| formula | system | theory | remark | C 1s core-level binding energy (CLBE, from the surface's pre-adsorption vacuum level, aligned to one measured peak) [eV] |
|---|---|---|---|---|
| SiO₂(101) (α-cristobalite, OSiMe3: 2.4 nm⁻², OH: 2.4 nm⁻²) | C atom (bonded to 3 H and Al; one of 2 alike) of intact adsorbed AlMe2Cl, 0.61 nm⁻² coverage | r²SCAN ΔSCF on r²SCAN+rVV10 geometries | its lab check passed, but had no case like this; one of several forms of this termination | 288.03 |